Computed values

| compound | symmetry | case | functional | remark | electron affinity χ [eV] |
|---|---|---|---|---|---|
| strontium nickelate (10-10) | No. 186 | 4.6 Å film | DFT-PBEsol | - | 2.92 |
| NaSrBi | - | thin film exposing the (10-10) face, about 7 Å thick (on the ordered crystal's own axes), with Ca for the outermost Sr | DFT-PBEsol | - | 3.26 |
| BiAsSe3 | - | neutral Se vacancy (next to 3 Bi) in a sheet, 45-atom cell | DFT-PBEsol | doubtful | 4.85 |
| lithium metastannate (100) | No. 36 | 15.1 Å film | r2SCAN+rVV10 | - | 3.79 |
| Sn3GeS4Se4 | - | neutral S-on-Se antisite (SSe) (site 3 of 4) in a sheet, 36-atom cell | vdW-DF-C09 | - | 5.54 |
| Li2BrI | I-42d | (110) surface, 4.3 Å film | DFT (LDA) | - | 2.41 |
| Al2GaP2As | Imm2 | (010) surface, 5.9 Å film | DFT-r2SCAN | - | 5.01 |
| MgCu2SiSSe3 (010) | No. 8 | 7.9 Å film | PBEsol+D3 | - | 3.83 |
| titanium(IV) sulfide | No. 186 | isolated sheet, 5 layers | r2SCAN+D3(BJ) | doubtful: the smearing may have much effect on the result | 5.91 |
| Ca2PbSnO6 | - | thin film exposing the (010) face, about 12 Å thick (on the ordered crystal's own axes) | HSE12 | - | 4.87 |
| HfTiTe4 | Imma | (110) surface, 5.5 Å film | WC | - | 4.75 |
| YSeO3F (001) | No. 14 | 7.0 Å film | DFT-PBEsol | - | 2.14 |